DFT results

Task: estimate the PBE0 result for S on the O site (SO) (site 2 of 3) in Sn3CdMg2O6 (P1) (1 of 12 replaced).
Answer: calculated largest spacing between adjacent energy levels near the Fermi level 3.058 eV and calculated ε(lowest unoccupied) − ε(highest occupied) 3.058 eV

Q: What does r²SCAN give for Mn on the Ni site (MnNi) (site 2 of 5) in Sn3Ni12Sb (P4/mmm) (8.33% Mn-doped)?
A: The length of lattice vector a is 3.728 Å, the c-axis lattice parameter is 14.72 Å, the average bond length at the dopant site (12 nearest neighbors) is 2.634 Å and the change in cell volume per atom is 1.980 %.

Q: What does MACE-MPA-0 (machine-learned potential) give for Pb on the Ge site (PbGe) in TaTi2Ge (P4/mmm) (1 of 8 replaced)?
A: The substitution energy E_sub is 1.73 eV.

Task: estimate the r2SCAN+rVV10 result for a neutral As-site vacancy (VAs) (site 3 of 4) in GaIn2As2Sb (Pmm2) (24-atom simulation cell, with respect to the elemental phases).
Answer: defect formation enthalpy ΔH_f 2.64 eV

Task: estimate the HSE result for ordered TaPtAl0.75In0.25 (P-43m).
Answer: crystallographic density D_x 12.62 g cm⁻³, average nearest-neighbor distance 2.610 Å, length of lattice vector a 6.070 Å, mean interatomic distance between aluminum and its 4 nearest neighbouring atoms 2.610 Å and mean interatomic distance between indium and its 4 nearest neighbouring atoms 2.686 Å

Task: estimate the r2SCAN+rVV10 result for a neutral interstitial H atom (H_{i}) in TiGeO4 (Cm) (36-site supercell).
Answer: calculated largest spacing between adjacent energy levels near the Fermi level 3.047 eV and calculated ε(lowest unoccupied) − ε(highest occupied) 0.000 eV

Q: What does r²SCAN give for the (110) surface of PdAuIn2 (Fm-3m) (4.7 Å film) (remark: doubtful)?
A: The electronic DOS in a window of about ±0.2 eV centered on the Fermi energy is 0.344 states/eV per atom.

Q: What does PET-OMat-S (machine-learned potential) give for Pt6Pd2Rh (Immm)?
A: The VRH shear modulus G is 50.17 GPa, the Hill-averaged Young's modulus is 139.9 GPa, the highest zone-center phonon frequency of the computed cell is 182.6 cm⁻¹, the mixing enthalpy with respect to I4/mmm RhPt8 and I4/mmm RhPd8 is -22.07 meV atom⁻¹, the isotropic Poisson ratio (VRH) is 0.394 and the longitudinal sound velocity v_l (polycrystalline) is 4.013 km s⁻¹.

Task: estimate the TASK result for the (110) face of SnAuLa (F-43m) (9.7 Å thin film).
Answer: ionisation energy 2.96 eV

Q: What does r²SCAN give for the (100) face of ordered Hg0.8Zn0.2Se0.4Te0.6 (Imm2) (6.6 Å thin film)?
A: The calculated VBM–CBM gap is 0.88 eV.

Task: estimate the GGA-PBEsol result for the (110) face of CuAgCo (C2/m) (10.1 Å thin film).
Answer: surface energy σ 1.68 J/m^2

Q: What does r²SCAN give for the (110) face of CuPt5 (C2/m) (8.0 Å thin film)?
A: The surface energy σ is 2.00 J/m^2.